Calculations on Li2SnN2 (P-3m1) with ensemble Monte Carlo (on r2SCAN's valleys corrected by HSE06) yield an electron v_avg from x = 0 to 50 nm under an applied field of 300 kV/cm of 2.51 10⁷ cm/s and a drift velocity of electrons in an electric field of 300 kV/cm of 2.42 10⁷ cm/s.
Calculations on orthorhombic TaCu₂RbTe₄ (Ama2) with r2SCAN yield an atomic volume of 32.1 Å^3/atom.
With r2SCAN, we obtain for a (001) slab of orthorhombic Ga₈Rh₃Y₃ (Immm) a γ_surf of 1.23 J m⁻².
Calculations on Ti3Zn2Al2 (I4/mmm) with r2SCAN yield a D_calc of 5.00 g/cm^3, an E_compound − E_competing phases of 23 meV atom⁻¹, a cohesion energy of 3.81 eV/atom and a total DOS at the Fermi energy of 0.42 per eV per atom.
Calculations on tetragonal In₃Hg₂Ag₃Te₈ (P-4) (temperature: 300) with HSE06 yield a phonon thermal conductivity in the direction of highest conductivity at 300 K from HSE06 Boltzmann transport calculations of 1.37 W/mK, a mean phonon thermal conductivity κph at 300 K for isotopically pure material (Boltzmann transport, HSE06) of 1.34 W/mK, a relative weight of the four-phonon channel in the scattering of phonons that carry heat, from HSE06-based Boltzmann transport at 300 K of 27.8 %, a phonon mean free path at 50% cumulative lattice thermal conductivity at 300 K (BTE, HSE06) of 139.3 nm, a BTE-calculated a-axis lattice thermal conductivity κL at T = 300 K at the HSE06 level of 1.37 W/mK and a BTE-calculated LTC along the b axis at 300 K using HSE06 of 1.37 W/mK.
Calculations on cubic Al₈As₇P (F-43m) with HSE06 yield a theoretical energy gap of 2.02 eV.
With r2SCAN+rVV10, we obtain for monoclinic Al₂Si₂O₇ (C2/c) a highest AO figure of merit for longitudinal acoustic waves of 0.39 10⁻¹⁵ s³/kg, a largest Brillouin scattering figure of merit n⁷p²/ρv of 22.0 10⁻⁹ m² s/kg, a pressure dependence of the mean index of refraction d⟨n⟩/dP of 1.22 10⁻³ per GPa and a maximum stress-optic coefficient of 2.32 per TPa.
With r2SCAN, we obtain for Ba3Pd6Tl5 (Immm) a modulus of rigidity of 14 GPa and a Young's modulus E of 40 GPa.
Calculations on monoclinic SnBaS₂ (P2₁/c) with r2SCAN+rVV10 yield a net magnetization of 0.00 μB per atom.
With Boltzmann equation in r2SCAN, we obtain for CaFe2O4-type La₂BaO₄ a fractional contribution of intermode tunnelling to κph at T = 300 K from the phonon Boltzmann equation in r2SCAN of 24.34 %, a max/min LTC anisotropy at 300 K (DFT-r2SCAN + BTE) of 2.04, a lowest directional κL at 300 K (r2SCAN, phonon BTE) of 1.34 W/mK, a r2SCAN Boltzmann-equation mean phonon linewidth relative to frequency at 300 K of 5.31 % and a BTE-calculated mean phonon thermal conductivity κph at 300 K using the r²SCAN functional of 1.86 W/mK.
With r2SCAN, we obtain for a (10-10) slab of 4H-RhBaO₃ a γ_surf of 0.93 J m⁻².
Calculations on monoclinic Al₂Mn₃Ge (C2/m) with r2SCAN yield a theoretical energy gap of 0.00 eV.
Calculations on monoclinic Ba₃SeO₆ (C2/m) with HSEsol yield a low-frequency dielectric constant of 17.8.
With r2SCAN, we obtain for tetragonal Ba₅SbI₄ (I4/m) a bulk modulus of 26 GPa.
With HSE06, we obtain for monoclinic Ta₂LaSrO₃N₃ (Cm) an enthalpy of formation of -2.29 eV/atom.
With r2SCAN+rVV10, we obtain for tetragonal Zn₂CdMgS₄ (I-4) an enthalpy of formation of -1.08 eV/atom.